DFT results

When a vacuum-separated ZrO2 (011) slab containing 8 cation planes and constructed from the non-centrosymmetric orthorhombic structure (space group Pca2_1) (polar c axis, 38 Å² surface cell with 2 H2O adsorbed per face and 1 H⁺ moved from the P+ face to the P− face) is calculated with one-shot HSE06 on r2SCAN+rVV10 orbitals and geometries (remark: this method missed its lab check; sensitive to the arrangement of H; the k-mesh can miss a band edge), the bulk-referenced IP on the positive side of the polarization is 8.05 eV and the ionization energy from the bulk VBM at the negative polar surface is 6.92 eV.

When a vacuum-separated Hf0.5Zr0.5O2 (011) slab containing 4 cation planes and constructed from the non-centrosymmetric orthorhombic structure (space group Pca2_1) (polar direction c, Hf/Zr/Hf/Zr plane sequence, per 37 Å² cell the positive face gains 1 F⁻ and the negative face has as many O replaced with F) is calculated with one-shot HSE06 on r2SCAN+rVV10 orbitals and geometries (remark: this method missed its lab check; the k-mesh can miss a band edge), the bulk-referenced IP on the positive side of the polarization is 9.31 eV and the ionization energy from the bulk VBM at the negative polar surface is 7.44 eV.